Calculated properties

[PBEsol on HSE06 geometries] hexagonal La2O3, complex of Y replacing La and Y replacing La, charge +1, spin 1/2, about Cs symmetry, nucleus: La with 7 O at 2.37 to 2.71 Å, 4.34 Å from the atom with the most spin (remark: the isotropic part lacks core polarization): isotropic hyperfine constant a_iso of ¹³⁹La = 5.17 MHz, anisotropic ¹³⁹La hyperfine coupling constant b (A∥ = a + 2b) = 7.89 MHz